First-principles data

- bond-breaking step CO2* → CO* + O* on oxygen-precovered iridium (211), 9.1 O nm⁻², 1.09 nm² cell: rev-vdW-DF2 (remark: the layer has a lower arrangement that the search missed; the layer rearranges into a higher form than its reference, and a lower one may exist; the search may have missed a lower arrangement of the layer) r(O···C) of the scissile bond in the transition structure 1.79 Å, TS imaginary mode frequency with a frozen slab (absolute value) 270 cm^-1, q_Bader(ads) at the TS -0.80 e, E_ZPE(TS) − E_ZPE(IS) -0.05 eV